First-principles data

tetragonal ZnAlGaSiAs4 [I-4] | rVV10 | bulk elastic modulus: 63 GPa
BaSr2Cu3As3 [R32] | r²SCAN | bulk elastic modulus: 61 GPa